First-principles data

Formula & Space group & System & Theory & Remark & Result \\
\hline
NbPtCu & P-6m2 & v_Nb (q = 0), 36-atom cell & r²SCAN & - & electronic DOS in a window of about ±0.4 eV centered on the Fermi energy 0.633 states/eV per atom \\
Pt3In2 & P63/mmc & Ni_Pt, 1 in 24 & AM05 & - & electronic DOS in a window of about ±0.4 eV centered on the Fermi energy 0.245 states/eV per atom \\
W2ReMoSn2 & Cmcm & - & HSE & - & electronic DOS in a window of about ±0.4 eV centered on the Fermi energy 0.338 states/eV per atom \\
MgTi4S8 & R-3m & - & r²SCAN-L & - & electronic DOS in a window of about ±0.4 eV centered on the Fermi energy 0.533 states/eV per atom \\
B2 RuAl & Pm-3m & Ta substituting for Ru, 1 in 16 & GGA-PBEsol & - & electronic DOS in a window of about ±0.4 eV centered on the Fermi energy 0.607 states/eV per atom \\
rock salt indium(III) arsenide & - & Au_In, 1 in 27 & optB88-vdW & doubtful & electronic DOS in a window of about ±0.4 eV centered on the Fermi energy 0.476 states/eV per atom \\
Mg6La2Si3 & P31m & Hf_La, 1 in 12 & AM05 & - & electronic DOS in a window of about ±0.4 eV centered on the Fermi energy 0.257 states/eV per atom \\
La6Al2O & Fm-3m & - & GGA-PBEsol & - & electronic DOS in a window of about ±0.4 eV centered on the Fermi energy 1.084 states/eV per atom \\
SrCu & Pnma & Sr_i (q = 0), 32-atom cell & r²SCAN & - & electronic DOS in a window of about ±0.4 eV centered on the Fermi energy 0.563 states/eV per atom \\
Ag2NiO2 & R-3m & - & GGA-PBEsol & - & electronic DOS in a window of about ±0.4 eV centered on the Fermi energy 0.480 states/eV per atom; maximum local spin moment 0.427 μB \\
Hf4NbVGe4 & P4/m & - & HSE & - & electronic DOS in a window of about ±0.4 eV centered on the Fermi energy 0.381 states/eV per atom; highest phonon frequency at q = 0 for the cell used in the calculation 280.9 cm-1; Hf2NbGe2–Hf2VGe2 mixing energy (P4/mbm endmembers as reference) 4.552 meV/atom \\
Ni2CuAl5 & R3m & v_Al (q = 0) (site 2 of 5), 32-atom cell & r²SCAN+rVV10 & - & electronic DOS in a window of about ±0.4 eV centered on the Fermi energy 0.464 states/eV per atom \\